Simulation summary

We ran GGA-PBEsol on the Hg3Ti6N4 (0001) surface (P63/mmc) and found that its vacuum work function is 4.6 eV.
We ran r2SCAN meta-GGA on the (10-12) facet of ThC (thorium monocarbide) (P63/mmc) and found that its vacuum work function is 3.0 eV.